Calculations on a neutral O vacancy (site 2 of 2) in anhydrite (CaSO4) (Cmcm) (36-atom cell, from the pure elements) with r²SCAN (remark: doubtful: it includes the strain energy of another functional's geometry) yield a defect formation enthalpy ΔHf of 3.30 eV.
Calculations on the neutral Te vacancy (site 1 of 8) in MoTe₈W₃ (Pm) (24-atom cell, from the pure elements) with PBE+D3(BJ) yield a defect formation enthalpy ΔHf of 2.53 eV.
With PBE, we obtain for the neutral O self-interstitial in hafnium germanate (HfGeO₄) (Cmmm) (24-atom cell, from the pure elements) a defect formation enthalpy ΔHf of 1.44 eV.
Calculations on the neutral N vacancy (site 1 of 3) in CMo₃N₃Nb (P3m1) (32-atom cell, from the pure elements) with PBEsol yield a defect formation enthalpy ΔHf of 2.39 eV.
Calculations on neutral Cu on the P site in CaCuP (P6₃/mmc) (24-atom cell, from the pure elements) with r²SCAN+D3(BJ) (remark: doubtful: it includes the strain energy of another functional's geometry) yield a defect formation enthalpy ΔHf of 3.65 eV.
With rev-vdW-DF2, we obtain for neutral Ge on the Sb site (site 1 of 2) in GST-124 (GeSb₂Te₄) (R3m) (28-atom cell, from the pure elements) a defect formation enthalpy ΔHf of 0.02 eV.
With MACE-MPA-0 (machine-learned potential), we obtain for the neutral Li vacancy (site 1 of 3) in Li₅O₅Ta (C2/m) (33-atom cell, from the pure elements) a defect formation enthalpy ΔHf of 3.56 eV.
With PET-OMat-S (machine-learned potential), we obtain for a neutral Ga-on-Al antisite (site 2 of 6) in GaAl6As7 (Cm) (42-atom cell, from the pure elements) a defect formation enthalpy ΔHf of 0.30 eV.